Simulation summary

regular Si-O bond near the interface of SiO2 on Si0.75Ge0.25(001) strained to Si, 0.8 Å into the amorphous SiO2 from interface 1, total charge 0, reaction: among the atoms of Si-O + HCl, a step that breaks Cl-H and forms Si-Cl and O-H by r²SCAN (remark: one path at one site in one model; not checked against measurements) → initial-state energy relative to the isolated neutral site and gas-phase HCl 0.57 eV, energy of the final state with respect to the neutral site plus free HCl 1.80 eV
bare (100)-oriented MgO surface, ordered monolayer of the amine C10H6F17N (R-NH2 → RNH2*, R = 1H,1H,2H,2H-perfluorodecyl), 3.25 molecules/nm², 2 per cell by rev-vdW-DF2 → tail gauche bond count 1 per cell, mean number of surface anchoring bonds 1 per molecule, mean d(N_mol–Mg_surf) 2.30 Å